First-principles data

1. Cd5S3Se2 (Immm): r2SCAN volume 21 Å³ per atom
2. Ni2SiO4 (Fd-3m), -1.5% [111] uniaxial strain, lateral dimensions fixed: HSE06 ⟨dNN⟩ 1.763 Å, shortest Si–X distance (X in the first shell) 1.648 Å, maximum distance from Si to its first-shell neighbors 1.650 Å